[ωB97M-V/SMD//B3LYP-D4] the intermediate in the aqueous cleavage of the Si-N bond of Si(OSiH3)2(OH)-NHSiH3 (a cluster model of silicon oxynitride) by HF2⁻, 3 further explicit waters, etchant at 1 mol/L, associative path; at this point: adduct: Wiberg bond index of the Si–N bond to the leaving group = 0.41, IAO atomic charge at the Si centre = 1.88 e, leaving-nitrogen IAO charge = -0.94 e, Wiberg bond order of the new Si–F bond = 0.49
[transition-state theory on optB88-vdW//r2SCAN+rVV10] a-Si3N4 with 4.3 NH2/nm² and 4.3 NH/nm², reaction N-H* + PH2(tBu) → N-PH(tBu)* + H2 (PH2(tBu) = (tert-butyl)phosphine), 1.16 nm² slab cell, gas phase at 10 Pa (remark: r2SCAN+rVV10 missed its lab check on sticking probabilities; its edge-sharing tetrahedra may be unusually reactive; one patch of a glass that a learned potential made; the slab has a lower form; with estimated vibrations): log10(r_net / s⁻¹) per site at 150 °C, competing reactions neglected = -20.3, log10(r_net / s⁻¹) per site at 250 °C, competing reactions neglected = -16.7, log10(r_net / s⁻¹) per site at 350 °C, competing reactions neglected = -14.2, log10(r_net / s⁻¹) per site at 450 °C, competing reactions neglected = -12.4
[transition-state theory on optB88-vdW//r2SCAN+rVV10] bare Ru(0001), (ethylcyclopentadienyl)(pyrrolyl)ruthenium adsorbed on a full inhibitor layer of acetic acid (bound by AcOH → C2H3O2* + ½ H2; 7.6 per nm²), 1.57 nm² cell (remark: not checked against measurements; with estimated vibrations): log10(k_des/s⁻¹) for molecular desorption at 150 °C = 11.0, log10(k_des/s⁻¹) for molecular desorption at 250 °C = 12.3
[HSE06 on r2SCAN geometries] low-density amorphous InGaZnO4 (4.75 g/cm³), Zn atom (bonded to 4 O; to 3 O without the defect; 2.43 Å from the defect) at interstitial H (charge +1; as a hydroxyl; nearest metals Zn at 2.4 Å, In at 2.5 Å, Zn at 2.6 Å, Ga at 3.3 Å and Ga at 3.7 Å) (remark: such values missed their lab check; a learned potential made the glass; the sign means little, as η is near 1): ⁶⁷Zn quadrupolar coupling constant C_Q = -25.4 MHz
[HSE06 on r2SCAN+rVV10 geometries] tetragonal (P42/nmc) HfO2, clamped to the polar phase's (011) plane at +2% biaxial strain, in its own lowest orientation (remark: not checked against measurements; the tetragonal cell is distorted, and is tetragonal only on average): top of the occupied states relative to that of the polar orthorhombic Pca2_1 film, anion-aligned = -0.03 eV, conduction band minimum relative to that of the polar Pca21 film (aligned at the anions) = -0.18 eV
[r2SCAN-D4//PBE0-D3(BJ)] gas-phase reaction Mo(CH2CHCH2)Cp(CO)2 → Mo(CH2CHCH2)Cp(CO) + CO (remark: the same calculation in ωB97M-V missed its lab check; a ground state's spin is unsure): reaction enthalpy ΔrH at T = 298 K = 228.7 kJ mol⁻¹
[HSE06-D3(BJ)//r2SCAN+rVV10] amorphous TiO2 surface bearing 4.1 OH groups per nm², HfCl4 adsorbed on a full inhibitor layer of acetic acid (bound by AcOH + OH* → C2H3O2* + H2O; 4.1 per nm²), less one molecule per cell,, lateral cell area: 1.46 nm² (remark: not checked against measurements; one patch of a glass that a learned potential made): molecular adsorption energy, E(surface + molecule) − E(surface) − E(molecule) = -1.35 eV
[r2SCAN+rVV10] amorphous GeO2, reaction Ge-O + HF → Ge-F + H-O of one molecule with one Ge-O bond, at one 1.76 Å bond picked as typical, with the attacked Ge bonded to O at 1.75, O at 1.76, O at 1.77 and O at 1.77 Å, and the leaving O to 2 Ge at an angle of 126° to the bond, before the molecule comes (remark: a learned potential made the glass): net Bader charge of the germanium atom under attack = 2.48 e, Bader charge on the leaving O atom = -1.25 e
[PBEsol] monoclinic ZrO2, space group P21/c, doped with lanthanum (6.25% of cation sites) and containing 1.56% compensating oxygen vacancies, coherent with the (111) plane of the polar phase at 0% biaxial strain, in its own most stable orientation, one SQS supercell (Zr30La2O63) (remark: not checked against measurements): pseudocubic lattice parameter, shortest axis = 4.957 Å, intermediate axis length of the pseudocubic unit cell = 5.099 Å, maximum pseudocubic lattice parameter = 5.308 Å
[ωB97M-V//ωB97X-D3(BJ)] the gas-phase dissociative electron attachment e⁻ + AlH2(PH3) → AlH2⁻ + PH3 (remark: not checked against measurements): thermodynamic threshold (T = 0 K) = -0.61 eV
[r2SCAN] an extra Al atom in amorphous Y2Si2O7, charge +3, mean over cells (remark: a learned potential made the glass): Bader charge of Al at the transition state of migration = 2.57 e, M_tot (migration transition state) = 0 Bohr magnetons, nearest-neighbor distance of Al at the transition state of migration = 1.75 Å, deformation energy of the glass at the diffusion transition state = 7.96 eV
[HSE06-D3(BJ)//r2SCAN+rVV10] amorphous Al2O3 surface bearing 7.2 OH groups per nm², MoCl5 adsorbed on a full inhibitor layer of (dimethylamino)dimethyl(octyl)silane (bound by SiMe2(nOct)(NMe2) + H* → SiC10H23* + C2H7N; 2.7 per nm²), less one molecule per cell,, lateral cell area: 1.11 nm² (remark: not checked against measurements; energies may be too low, as the slab itself rearranged; it binds more strongly between the inhibitors; one patch of a glass that a learned potential made; the slab has a lower form): molecular adsorption energy, E(surface + molecule) − E(surface) − E(molecule) = -1.00 eV
[r2SCAN-D4//PBE0-D3(BJ)] gas-phase reaction TiCl(NH2)3 → Ti(NH2)3 + Cl: bond strength as the dissociation enthalpy at T = 298 K = 461.9 kJ mol⁻¹
[PBEsol] Pd at the Σ5 symmetric tilt grain boundary with [001] tilt axis and (210) GB plane in bcc Mo, Γ = 1/0.89 atoms/nm² (remark: only its sign in r2SCAN was checked against measurements): ΔW_sep per solute atom (Rice-Wang), solute at the most stable site of either fracture surface, negative for embrittlement = -0.91 eV
[r2SCAN+rVV10] adsorbed Cl atom on GaN(10-10) with every outermost Ga capped by one NH2 and every outermost N by one H, θ = 1.01 nm⁻²: shortest H-bond distance r(H···Cl), surface N-H donor = 2.18 Å
[transition-state theory on r2SCAN+rVV10] bare W(110), reaction Ru(C6H6)(chd) → C12H13Ru* + H* (by C-H scission; Ru(C6H6)(chd) = (benzene)(1,3-cyclohexadiene)ruthenium), 1.13 nm² cell, gas at 10 Pa (remark: this method missed its lab check on sticking probabilities; crowded by its periodic images; the adsorbed molecule has a nearly broken bond): Arrhenius activation energy referenced to the adsorbed state at 250 °C = 1.06 eV, log₁₀ of the Arrhenius prefactor for the surface reaction starting from the adsorbed state, in s⁻¹, at 250 °C = 13.0, log10 of the rate constant from the adsorbed state in s⁻¹ at 250 °C = 2.8
[r2SCAN] non-crystalline In–Ga–Zn oxide with [In]:[Ga]:[Zn] = 5:1:3, In atom (bonded to 5 O at 2.03 to 2.22 Å), non-defective cell, melt-quench realization 2 (remark: such values missed their lab check, which had only other elements; a learned potential made the glass): ¹¹⁵In C_Q = -214 MHz, quadrupolar asymmetry parameter ηQ = 0.63
[HSE06 on r2SCAN+rVV10 geometries] 6-layer stack of InSe in AbbA BccB CaaC AbbA BccB CaaC stacking, registry given bottom first, anions in caps (remark: not checked against measurements; rough at this method's coarser settings): average electrostatic potential at the atoms of layer 2 relative to those of layer 1 (layers numbered from the bottom) = 13.9 mV, average electrostatic potential at the atoms of layer 3 relative to those of layer 2 (layers numbered from the bottom) = 1.7 mV, average electrostatic potential at the atoms of layer 4 relative to those of layer 3 (layers numbered from the bottom) = 0.9 mV, average electrostatic potential at the atoms of layer 5 relative to those of layer 4 (layers numbered from the bottom) = 0.3 mV, average electrostatic potential at the atoms of layer 6 relative to those of layer 5 (layers numbered from the bottom) = -12.5 mV
[HSE06 + Boltzmann transport with a constant mean free path] NP-LaPdSn, geometry optimized at the r²SCAN level, axis convention b < a < c (remark: not checked against measurements): three-axis average of the transverse orbital MR at a field-mean free path product of 100 T nm = 2.8 %, three-axis average of the transverse orbital MR at a field-mean free path product of 1000 T nm = 58 %, longitudinal orbital magnetoresistance Δρ/ρ at Bℓ = 100 T nm, averaged over three axes = 1.4 %, longitudinal orbital magnetoresistance Δρ/ρ at Bℓ = 1000 T nm, averaged over three axes = 25 %
[HSE06] cubic yttrium oxide, zinc-for-yttrium substitution, 24d Wyckoff site with 6 oxygen neighbors, average site–O distance 2.28 Å (remark: this charge state isn't settled): Zn–O nearest-neighbour bond length for charge +3 = 1.94 Å, Zn displacement from the ideal lattice site, charge state +3 = 0.71 Å
[RPBE//r2SCAN+rVV10] otherwise H-covered Si(001)-2×1 with rebonded SB steps, reaction AsH2* + H* → AsH* + H2(g) (elimination from an adsorbed fragment; the group's H leaves with the other site's H) at two neighbouring rebonded atoms at a step's foot (Si-AsH2 and Si-H), 4.73 nm² cell (remark: not checked against measurements; a spin crossing wasn't calculated; the path's product lies well above the lowest): Eb,rev referenced to the adsorbed products = 0.04 eV
[PBE0-D3(BJ)//ωB97X-D3(BJ)] dissociative electron ionisation of an isolated B(SH)2 molecule into B(SH)⁺, neutral SH and 2 outgoing electrons (remark: not checked against measurements): thermodynamic threshold (T = 0 K) = 12.68 eV
[DD-RSH-CAM] Si2ON2 (space group Cmc21), C on Si's site (remark: this charge state isn't settled): C–O nearest-neighbour bond length for charge -2 = 1.39 Å, C displacement from the ideal lattice site, charge state -2 = 1.03 Å
[B2GP-PLYP-D3(BJ)//ωB97X-D3(BJ)] loss of PH3 from HfCl4(PH3) to give HfCl4 in the gas phase (remark: not checked against measurements): bond dissociation energy (BDE) at 0 K = 0.52 eV
[r2SCAN on r2SCAN+rVV10 geometries] bare TiN(100) surface, surface Ti atom (bonded to 5 N, and to F of the adsorbate; 0.1 Å above the adsorbate-free surface's top heavy atom; one of 2 alike) beside reacted F2 (split into 2 × F (on Ti)), θ = 0.86 nm⁻² (remark: other products may be lower): ground-state QTAIM charge of Ti = 2.04 e, Bader charge on core-ionised Ti, counting the hole's positive charge = 1.69 e
[r2SCAN] hexagonal TaN (tantalum nitride) (space group P-6m2, no. 187), silicon-for-nitrogen substitution: QTAIM atomic charge q(Si) = -0.67 e, Si magnetic moment = 0.0 Bohr magnetons, defect relaxation volume = 12.3 Å³, minimum Si-Ta distance = 2.34 Å, minimum Si-N distance = 2.94 Å
[HISS] V_O near the interface of amorphous SiO2 deposited on monolayer MoS2, distance to interface 1 = 1.8 Å, in a-SiO2, Si coordination number 2 (remark: one site in one model; includes a wider rearrangement of the stack; not converged with the cell's size; the same calculation in HSE06 missed its lab check): effective U for charge state +1 = -1.61 eV
[RPBE//rev-vdW-DF2] elementary step CH3NC(CH2)NCH2* + * → CH3NC(CH2)N* + CH2* on Si-terminated NiSi2(111): activation barrier relative to the adsorbed reactant = 1.20 eV
[r2SCAN with semicore states] non-crystalline In–Ga–Zn oxide with [In]:[Ga]:[Zn] = 5:1:6, O atom (bonded to 2 In and 2 Zn at 1.90 to 2.25 Å), non-defective cell, melt-quench realization 4 (remark: such values missed their lab check; a learned potential made the glass): ¹⁷O NMR quadrupolar coupling parameter C_Q = -2.56 MHz
[RPBE on r2SCAN geometries] orthorhombic Mo2C (dimolybdenum carbide) (space group Pbcn, no. 60), tungsten-for-molybdenum substitution, rich conditions defined by equilibrium with the elemental solids or by vacancy formation energies falling to zero, other intermetallic or compound phases disregarded (remark: not checked against measurements): dissolution energy of W from bulk W (Mo-rich) = 0.12 eV, dissolution energy of W from bulk W (C-rich) = -0.15 eV
[RPBE//rev-vdW-DF2] cyclo-CCHCH2CHCHCH adsorption structure on Co(0001) (remark: the same calculation in rev-vdW-DF2 missed its lab check): E_form using CH4 gas and H2 gas as references = 8.20 eV
[transition-state theory on r2SCAN+rVV10] amorphous MoO3, OH coverage 4.1 nm⁻² (native MoOx model), reaction O-[C3H9Si]* + Hf(NMe2)4 → O-Hf(NMe2)3* + [C3H9Si]NMe2 (Hf(NMe2)4 = tetrakis(dimethylamido)hafnium) at a full inhibitor layer of (dimethylamino)trimethylsilane (bound by SiMe3(NMe2) + H* → SiC3H9* + C2H7N; 2.7 per nm²), less one molecule per cell,, 1.46 nm² slab cell, gas phase at 10 Pa (remark: not checked against measurements; a structure isn't fully relaxed; from a constrained structure, not a true saddle; its electronic state is in doubt; may be too low, as electrons probably enter the slab's coarsely sampled conduction band; one patch of a glass that a learned potential made; with estimated vibrations): log10(r_net / s⁻¹) per site at 150 °C, competing reactions neglected = -24.0, log10(r_net / s⁻¹) per site at 250 °C, competing reactions neglected = -19.1, log10(r_net / s⁻¹) per site at 350 °C, competing reactions neglected = -16.6